Simulation summary

half-Heusler RhSbTi by r2SCANh → formation energy per atom -1.06 eV atom⁻¹
perovskite barium metastannate, spin polarization neglected by r2SCAN → formation energy per atom -2.46 eV atom⁻¹
CuRh2O4 (I41/amd) by r2SCAN → formation energy per atom -0.85 eV atom⁻¹
orthorhombic perovskite praseodymium indate by r2SCAN+rVV10 → formation energy per atom -2.80 eV atom⁻¹
orthorhombic tungsten hemicarbide by r2SCAN → formation energy per atom -0.01 eV atom⁻¹; vs expt.: W2C (phase not stated): formation enthalpy -26.359 kJ/mol, or -0.091064 eV/atom (298 K)
tetragonal AsKMg (P4/nmm) by r2SCAN+rVV10 → formation energy per atom -0.85 eV atom⁻¹
rhombohedral neodymium(III) carbodiimide (R-3c) by r2SCAN → formation energy per atom -0.84 eV atom⁻¹
tetragonal BaCdFP (P4/nmm) by r2SCAN+rVV10 → formation energy per atom -2.07 eV atom⁻¹
orthorhombic GeRa (Cmcm) by r2SCAN → formation energy per atom -0.55 eV atom⁻¹
Sr3MgTa2O9 (P-3m1) by r2SCAN → formation energy per atom -3.31 eV atom⁻¹
A-site-ordered perovskite Cu3Fe4NdO12 by r2SCAN+U+rVV10 → formation energy per atom -1.58 eV atom⁻¹
Al2SiTe (Pna21) by r2SCAN → formation energy per atom -0.19 eV atom⁻¹
hexagonal CaCuSb (P6_3/mmc) by r2SCAN+rVV10 → formation energy per atom -0.79 eV atom⁻¹
rhombohedral thallium antimony ditelluride (R-3m) by r2SCAN → formation energy per atom -0.25 eV atom⁻¹
orthorhombic stannous telluride (Pnma) by r2SCAN+rVV10 → formation energy per atom -0.27 eV atom⁻¹; vs expt.: SnTe (Fm-3m): formation enthalpy -61.3 kJ/mol (298 K)
tetragonal AgAl3As2Te2 (P-4m2) by r2SCAN → formation energy per atom -0.50 eV atom⁻¹
trigonal CaNa2O2 (P-3m1) by r2SCAN → formation energy per atom -2.04 eV atom⁻¹
hexagonal CrMoTe4 (P-6m2) by r2SCAN+rVV10 → formation energy per atom -0.26 eV atom⁻¹
tetragonal AlB2Co5Zr2 (P4/mbm) by r2SCAN → formation energy per atom -0.50 eV atom⁻¹
cubic Br8MgRb6 (Fm-3m) by r2SCAN → formation energy per atom -1.92 eV atom⁻¹
HfSiS (P4/nmm) by r2SCAN → formation energy per atom -1.28 eV atom⁻¹
monoclinic Ca3P14Si8 (P2_1/c) by r2SCAN → formation energy per atom -0.49 eV atom⁻¹
rhombohedral AlCdSbTe (R3m) by HSE06 → formation energy per atom -0.41 eV atom⁻¹
fresnoite-type Ba2O8Si2V by r2SCAN+U → formation energy per atom -3.17 eV atom⁻¹